At the rev-vdW-DF2 level, the reaction Si(CH3)(OC(CF3)(CHC(CF3)(O)))* → hfac* + SiCH3* on Ru(0001) (hfac: hexafluoroacetylacetonate) (remark: not checked against measurements) shows a reaction energy with each species adsorbed separately of -0.04 eV.